monoclinic ordered Co$_{2}$Hf$_{0.5}$Zr$_{0.5}$Si$_{2}$ (010) surface (space group C2/m, No. 12), 7.4 Å film by DFT-PBEsol → electronic DOS in a window of about ±0.2 eV centered on the Fermi energy 1.020 states/eV per atom
monoclinic aluminum niobate (100) surface, 11.6 Å film by DFT-PBEsol → E$_{vac}$ − E$_{CBM}$ 4.4 eV
AlIn$_{2}$Se$_{3}$, free-standing 2D crystal by PBE+D3 → ionization potential (IP) 5.8 eV
tetragonal Al$_{3}$Ru$_{2}$ (001) surface (space group I4/mmm, No. 139), 14.4 Å film by DFT-PBE (remark: doubtful) → electronic DOS in a window of about ±0.2 eV centered on the Fermi energy 0.210 states/eV per atom
BaAgBi (space group P63/mmc), neutral Ag vacancy, 24-atom cell, from the pure elements by DFT (r2SCAN) → energy of formation 0.4 eV
BiSbBr6 (space group C2) by PBEsol0 (remark: doubtful: it includes the strain energy of another functional's geometry) → formation energy referenced to the C2/m phases of BiBr$_{3}$ and SbBr$_{3}$ 0.196 meV per atom
triclinic Ta$_{2}$ScYO$_{8}$ (space group P1, No. 1) by DFT (r2SCAN) (remark: doubtful: it includes the strain energy of another functional's geometry) → formation enthalpy -3.5 eV/atom
cubic ordered NaBr$_{0.75}$Cl$_{0.25}$ (space group Pm$\bar{3}$m, No. 221) by DFT-PBE → Voigt–Reuss–Hill shear modulus 12.17 GPa, isotropic Young's modulus in the Voigt–Reuss–Hill (VRH) scheme 30.57 GPa, highest zone-center phonon frequency of the computed cell 150.6 cm-1, formation energy referenced to the Fm$\bar{3}$m phases of NaCl and NaBr 8.107 meV per atom, ν$_{VRH}$ 0.256, longitudinal sound speed in the polycrystalline material 3.576 km/s
cubic silver oxide (space group Pn$\bar{3}$m, No. 224) by HSEsol → computed E$_{g}$^dir 1.194 eV [measured: band gap = 1.2 eV]
rhombohedral GaScO$_{3}$ (11$\bar{2}$0) surface (space group R$\bar{3}$, No. 148), 5.2 Å film by DFT-PBE → mean distance to the closest neighbouring atom 1.938 Å, slab thickness between the outermost nuclei 4.416 Å, separation of the closest pair of atoms 1.834 Å
hexagonal TaWN$_{2}$ (space group P$\bar{6}$m2, No. 187), neutral nitrogen self-interstitial ($\mathrm{N_{i}}$), 36-atom cell, from the pure elements by DFT-PBEsol → energy of formation 3.4 eV
ZnSnSb2, (110) film, about 9 Å thick, with As for the outermost Sb by HSE06@PBE → computed E$_{g}$^dir 1.079 eV